Calculated properties

## H-covered Ge(001)-2×1, reaction H* + H* → H2(g) (recombinative desorption) at neighbouring atoms of two dimers in one row (Ge-H and Si-H), 2.56 nm² cell
r2SCAN+rVV10 results
ΔE_ZPE of activation: -0.06 eV
ΔE_ZPE of the reaction, with the products at infinite separation: -0.14 eV